DFT results

formula  system  theory  remark  d_min(Na–Sb), q = 0 [angstrom]  magnitude of the Na displacement from its lattice site for defect charge 0 [angstrom]  d_min(Na–Ga), q = -2 [angstrom]  magnitude of the Na displacement from its lattice site for defect charge -2 [angstrom]
GaSb  Na on the Ga site (Na_Ga)  DD-RSH-CAM  this charge state isn't settled  2.88  1.37  2.88  2.34